First-principles data

According to r2SCAN+rVV10, a substrate-free Hf$_{0.5}$Zr$_{0.5}$O$_2$ film with a thickness of 8 cation layers, cut parallel to the (011) plane of the polar Pca21 crystal (polar axis c, Hf and Zr in alternate planes, with 2 × (F⁻ added on the positive face and O replaced by F on the negative face) per 37 Å² cell, faces named by its polarization as cut) (remark: not checked against measurements; the film left that phase as it relaxed, and what it became depends on the search; rough, as the bare film leaves this phase) has a ΔE per added surface charge pair vs. the bare slab (HF consumed, H$_2$O released, ΔE < 0 is favorable) of -2.022 eV.